Computed values

aqueous half-reaction [WOF₂(OH)(H₂O)₂] + e⁻ ⇌ [WF₂(OH)₃(H₂O)]⁻ by r2SCAN-D4/SMD//B3LYP-D4 with no outer waters and a literature proton hydration energy (remark: the same calculation in ωB97M-V/SMD missed its lab check; the method's mean absolute error on like measurements is 0.26 V) => standard reduction potential vs. SHE -1.32 V